Formula; Space group; Case; Theory; Closest Br-Mo contact [Å]; Distance from Br to the nearest ideal Mo lattice site (vacant) [Å]
Mo; Im-3m, #229; vacancy-trapped bromine, Br in 14-fold Mo coordination; r2SCAN; 2.75; 0.00